Within r²SCAN, an O atom (neighbours Zn at 1.90 Å (which has 4 O), Zn at 1.98 Å (4 O), Zn at 2.01 Å (4 O), Zn at 2.04 Å (4 O); 2.97 Å from the defect) at an O vacancy holding one H (charge +1; as H on metal; the missing O was bonded to 2 In and 2 Zn; nearest metals In at 1.9 Å, In at 2.4 Å, Zn at 2.8 Å, Zn at 2.8 Å and Zn at 3.0 Å) in amorphous InGaZnO4 (cooled at 270 K/ps) (remark: not checked against measurements; a learned potential made the glass; without the cell's charged background, about 0.2 eV higher per unit of positive charge; with the core hole its sign may differ) is found to have an O 1s XPS binding energy shift (initial-state approximation) referenced to the mean of all O sites in the defect-free film of 0.83 eV and an initial-state chemical shift of the O 1s XPS binding energy from the same atom's defect-free value of 0.55 eV.